Simulation summary

## MnPd2In (No. 225)
TPSS results
average volume per atom: 16 Å3/atom